| Compound | Case | Method | Remark | Result |
|---|---|---|---|---|
| O interstitial in amorphous In-Ga-Zn-O (In:Ga:Zn = 1:4:1) | site where it relaxes to a peroxide ion in the 0 charge state, one O coordinated to In at 2.19 and 2.19 Å, the other to Ga at 1.87 Å and In at 2.27 Å, Fermi level at the CBM, relative to ½O2 | DD-PBE0 | a learned potential made the glass; not checked against measurements, and a related check on crystals missed; one site in one model | ΔEf (charge 0) 0.40 eV |
| adsorbed cyclo-C(CHCH)CHCHCHCHCH on the (0001) surface of ruthenium | - | RPBE//rev-vdW-DF2 | the same calculation in rev-vdW-DF2 missed its lab check | formation energy relative to CH4(g) and H2(g) 8.80 eV |
| V_N near the Si4O5N2/Si(001) interface | 1.0 Å into the amorphous Si4O5N2 from interface 2, site bonded to 3 Si, EF at the VBM of Si, vs. N2 molecules | HISS | one site in one model; the defect moves or rebonds away from this site; not checked against measurements | ΔEf, charge state +1 3.05 eV; ΔEf, charge state 0 3.65 eV; ΔEf, charge state -1 5.25 eV |
| interstitial O in amorphous InGaZnO4 (cooled at 3 K/ps) | at a site where it rests at charge 0 as a peroxide ion, with O bonded to Zn at 2.08 Å, Ga at 2.20 Å, Zn at 2.21 Å, and O bonded to Ga at 1.93 Å, In at 2.20 Å, Fermi level at the conduction band minimum, against ½O2 | DD-PBE0 | a learned potential made the glass; not checked against measurements, and a related check on crystals missed; a single hole may be bound too weakly; one site in one model | ΔEf (charge -1) -0.40 eV |